DFT-PBEsol gives SrTiNiAs2 (I-4m2, tetragonal) an elastic constant C33 of 86.34 GPa, an elastic constant C44 of 28.79 GPa, a Poisson's ratio (Hill average) of 0.306, a longitudinal speed of sound in a polycrystal of 4.433 km/s, a transverse speed of sound in a polycrystal of 2.342 km/s and an elastic Debye temperature of 289.4 K.

DFT-PBEsol predicts that CuHg2GaS4 (I-4, tetragonal) has an elastic constant C33 of 87.29 GPa, an elastic constant C44 of 34.19 GPa and a Poisson's ratio (Hill average) of 0.349.

DFT-PBEsol gives Ni2Ag2In5Bi (P3m1, trigonal) an elastic constant C33 of 80.68 GPa, an elastic constant C44 of 12.45 GPa, a Poisson's ratio (Hill average) of 0.401, a longitudinal speed of sound in a polycrystal of 3.229 km/s, a transverse speed of sound in a polycrystal of 1.313 km/s and an elastic Debye temperature of 161.3 K.

rVV10 predicts that Ag2TeI6 (P-31m, trigonal) has an elastic constant C33 of 24.67 GPa, an elastic constant C44 of 3.24 GPa and a Poisson's ratio (Hill average) of 0.359.

DFT-PBEsol gives Ni3In2 (P63/mmc, hexagonal) an elastic constant C33 of 227.3 GPa, an elastic constant C44 of 46.98 GPa, a Poisson's ratio (Hill average) of 0.294, a longitudinal speed of sound in a polycrystal of 4.745 km/s, a transverse speed of sound in a polycrystal of 2.563 km/s and an elastic Debye temperature of 346.6 K.

DFT-PBEsol predicts that Hf2C (P-3m1, trigonal) has an elastic constant C33 of 273.3 GPa, an elastic constant C44 of 32.48 GPa, a Poisson's ratio (Hill average) of 0.290, a longitudinal speed of sound in a polycrystal of 4.294 km/s, a transverse speed of sound in a polycrystal of 2.335 km/s and an elastic Debye temperature of 307.3 K.

DFT-PBEsol gives La4AgZn2Al (R-3m, rhombohedral) an elastic constant C33 of 104.1 GPa, an elastic constant C44 of 19.95 GPa, a Poisson's ratio (Hill average) of 0.312, a longitudinal speed of sound in a polycrystal of 3.591 km/s, a transverse speed of sound in a polycrystal of 1.876 km/s and an elastic Debye temperature of 211.4 K.

DFT-PBEsol gives TaNi2Al5 (I4/mmm, tetragonal) an elastic constant C33 of 234.9 GPa, an elastic constant C44 of 110.4 GPa, a Poisson's ratio (Hill average) of 0.247, a longitudinal speed of sound in a polycrystal of 6.433 km/s, a transverse speed of sound in a polycrystal of 3.728 km/s and an elastic Debye temperature of 514.9 K.

DFT-PBEsol gives Ir8Cu (I4/mmm, tetragonal) an elastic constant C33 of 569.9 GPa, an elastic constant C44 of 213.0 GPa, a Poisson's ratio (Hill average) of 0.276, a longitudinal speed of sound in a polycrystal of 5.298 km/s, a transverse speed of sound in a polycrystal of 2.949 km/s and an elastic Debye temperature of 406.9 K.

DFT-r2SCAN gives MgSc2B6 (P6/mmm, hexagonal) an elastic constant C33 of 386.1 GPa, an elastic constant C44 of 148.4 GPa, a Poisson's ratio (Hill average) of 0.123, a longitudinal speed of sound in a polycrystal of 11.30 km/s, a transverse speed of sound in a polycrystal of 7.408 km/s and an elastic Debye temperature of 1126 K.

DFT-PBEsol predicts that Hf3N (R-3c, rhombohedral) has an elastic constant C33 of 265.8 GPa, an elastic constant C44 of 95.73 GPa, a Poisson's ratio (Hill average) of 0.272, a longitudinal speed of sound in a polycrystal of 4.516 km/s, a transverse speed of sound in a polycrystal of 2.527 km/s and an elastic Debye temperature of 326.2 K.

optPBE-vdW predicts that ZrTi3C2Se2 (P3m1) has an elastic constant C33 of 299.2 GPa, an elastic constant C44 of 127.7 GPa and a Poisson's ratio (Hill average) of 0.209.